r2SCAN+rVV10 predicts that a shorted capacitor of polar (Pca21) Hf0.5Zr0.5O2 (001) between Si-ended CoSi2(001) electrodes (8 cation planes thick, ordered alloy, fluorite-type CoSi2 strained to fit the film, abrupt single-domain model, polarization counted from cubic fluorite, with 1/2 N added for each outermost cation at its top interface, polarized away from the top interface, at the interface that the polarization points toward) (remark: not checked against measurements; the electrode is strained by up to 5.1%) has a distance from the film's outermost cations to the electrode's first plane of 2.30 Å, a buckling of the electrode's first plane of 0.06 Å, a Bader charge of the nearer half of the electrode of 1.51 e/nm², a mean Bader charge of the film's outermost O of -1.49 e and a greatest height of the film's O beyond its outermost cations of 0.60 Å.
GGA-PBEsol predicts that the band of the Ge-Si stretch of SiH3 bonded to Ge (one mode per cell) at the reacting site after the step SiH4(g) → SiH3* + H* (at neighbouring atoms of two dimers in one row (bare Si and bare Ge)) on clean Si(001)-(2×1) surface (2.4 nm² cell) (remark: the product may have lower forms) has a mean length of the stretching bonds of 2.375 Å.
PBEsol on HSE06 geometries gives the W–H complex (W_Hf–H_i) in ordered Hf0.5Zr0.5O2 in Pc (polar orthorhombic phase, Hf and Zr in alternate (001) planes, charge -2, spin 1/2, about C1 symmetry, nucleus: O with 1 Hf at 2.04 Å, 1 W at 2.06 Å, 1 Zr at 2.06 Å and 1 H at 2.20 Å, 2.06 Å from the atom with the most spin) an isotropic ¹⁷O hyperfine coupling a of 2.01 MHz, an axial ¹⁷O hyperfine coupling b (A∥ = a + 2b) of -5.85 MHz, a quadrupole coupling eQVzz/h of ¹⁷O of -2.77 MHz and a net spin on the atom (in its Voronoi cell) of 0.048 electrons.
rev-vdW-DF2 predicts that cyclo-[CH2CH2CH2CH2CH2] on Al-terminated NiAl(100) has a zero-point energy change on adsorption of -0.03 eV, a net Bader charge on the adsorbate of -0.12 e, a work function change on adsorption (one adsorbate per 1.0 nm²) of -0.40 eV and a highest harmonic wavenumber of the adsorbate of 2993 cm-1.
DD-PBE0 on HSE06 geometries predicts that substitutional Ag on the Mg site in rock-salt magnesium oxide (charge +2, spin 1/2, about D4h symmetry, nucleus: Mg with 6 O at 2.05 to 2.17 Å, 3.03 Å from the atom with the most spin, mean of 8 alike) has a net spin on the atom (in its Voronoi cell) of -0.003 electrons.
transition-state theory on rev-vdW-DF2 predicts that In/c-TaN(100) (single adatom, clean distorted surface) (remark: the same calculation in r2SCAN+rVV10 missed its lab check on barriers; a soft, vacancy-free slab, unlike the real crystal) has a rate per path of hopping in the easiest direction (25 °C) of 2.6e+07 s⁻¹, a rate per path of hopping in the easiest direction (100 °C) of 2.3e+08 s⁻¹, a rate per path of hopping in the easiest direction (250 °C) of 2.6e+09 s⁻¹ and a rate per path of hopping in the easiest direction (400 °C) of 1e+10 s⁻¹.
HSE06-D3(BJ)//r2SCAN+rVV10 with a ωB97M-V cluster correction predicts that the etch step (*O)SiF3 + HF(g) + NH3(g) → *OH + NH3(g) + SiF4(g) (HF breaking the last Si-O back bond, with NH3 as the proton's relay; once the site has reacted with 2 HF) on low-cristobalite SiO2(101) with 4.9 NH2 per square nanometre (1.63 nm² cell) (remark: r2SCAN+rVV10 missed its lab check on barriers; the surface is metastable, as it has a lower form) has an activation barrier (from an intermediate) of 0.81 eV, a transition-state energy (relative to the separated reactants) of -0.66 eV and a reverse barrier (from an intermediate) of 0.76 eV.
PBEsol on HSE06 geometries predicts that substitutional Ge on the La site in hexagonal lanthanum oxide in P-3m1 (charge -2, spin 1/2, about C1 symmetry, nucleus: O with 1 Ge at 1.94 Å and 3 La at 2.37 to 2.55 Å, 1.94 Å from the atom with the most spin) (remark: this charge is never the stable one) has an isotropic ¹⁷O hyperfine coupling a of -3.30 MHz, an axial ¹⁷O hyperfine coupling b (A∥ = a + 2b) of -9.17 MHz, a quadrupole coupling eQVzz/h of ¹⁷O of -2.49 MHz and a net spin on the atom (in its Voronoi cell) of 0.070 electrons.
HSE06 on r2SCAN geometries predicts that a Zn atom (bonded to 4 O at 1.90 to 2.06 Å) in amorphous oxide of In and Zn in the atomic ratio 1:2 (defect-free, quenched sample 6) (remark: such values missed their lab check; a learned potential made the glass) has a quadrupole coupling C_Q of ⁶⁷Zn of 28.5 MHz.
rev-vdW-DF2//r2SCAN+rVV10 gives the reaction 1/2 O2(g) → O(surface) on clean Ta(110) surface after uptake of 3.3 O atoms/nm² (0.92 nm² cell) (remark: r2SCAN+rVV10 missed its lab check) a mean reaction energy (from zero up to this coverage) of -5.12 eV and a mean reaction energy (from 1.1 per nm² up to this coverage) of -5.16 eV.
RPBE//r2SCAN+rVV10 gives the reaction H2(g) + C2H5* → H* + C2H6(g) (exchange with a surface group; the molecule's H atom bonds to the surface group's C atom, and the rest of the molecule stays on the surface) at a surface Ga atom on otherwise clean GaN(11-20) surface (a neighbouring N bears H, 1.14 nm² cell) (remark: not checked against measurements) a reaction energy (from the separated reactants to the separated products) of -0.14 eV, a reaction energy (from the separated reactants to the separated products, at the best site found) of -0.66 eV and a reaction energy (from the separated reactants to the adsorbed products, before desorption) of 0.07 eV.
PBEsol ΔSCF on HSE06 geometries predicts that an As atom (bonded to 1 Ga at 2.48 Å, 1 In at 2.69 Å and 1 Al at 2.73 Å; 2.3 Å from the defect's centre; 0.8 Å into the In0.5Ga0.5As from the interface) at an As dangling bond (backed by one Al, one Ga and one In) with added OH (charge -1; spin moment 1 μB; 0.1 Å into the In0.5Ga0.5As from the interface) in a stack of Al2O3 on the As-terminated (001) face of In0.5Ga0.5As (remark: atoms' shifts narrowly missed their lab check; one small model of the interface; the alloy is an ordered stand-in; the mean of any spin-split line; the passivant doesn't stay bonded at the defect; the defect has rebonded away from its first site) has a core-level As 3d binding-energy shift (relative to the same atom without the defect) of -0.94 eV.